{"formula": "aqueous species Y(H2PO4)2(H2O)6⁺", "case": "square antiprismatic, singlet, ligand bound by 2 phosphoryl O, protonated at phosphoryl O ×4; ligand, in any protonation state: phosphate", "xc": "ωB97M-V/SMD//B3LYP-D4 with no outer waters", "lowest Y–O(P) Wiberg bond order": 0.39, "highest Y–phosphoryl O Wiberg bond index to the ligand": 0.42, "minimum Y–water Wiberg bond order": 0.29, "maximum Y–OH₂ Wiberg bond index": 0.32}